Simulation summary

Within rev-vdW-DF2, Al(CH3)2 adsorbed on Al/Ni-terminated NiAl(110) precovered with 2.4 dmap per nm² (1.64 nm² cell, dmap: 1-dimethylamino-2-propoxide) (remark: this method missed its lab check on clean surfaces; the layer rearranges into a higher form than its reference, and a lower one may exist; the layer has a lower arrangement that the search missed) is found to have a formation energy w.r.t. Al(s) + CH4(g) + H2(g) of 0.39 eV.

Ta(CH3OH)(CH3O)4(NH2)_ad on N-term. ε-TaN(10-11) was studied in r²SCAN+rVV10//rev-vdW-DF2 (remark: the same calculation in rev-vdW-DF2 missed its lab check; some starts fell apart, so it may be short-lived), where its E_form (ref. Ta(s), CH4(g), H2O(g), NH3(g), H2(g)) equals -2.66 eV.